Simulation summary

According to HSE, Te incorporated on the Sb sublattice (Te_Sb) in aluminium antimonide (F-43m, #216) (charge state +1) has an isotropic on-site force constant of Te of 6.7 eV/Å².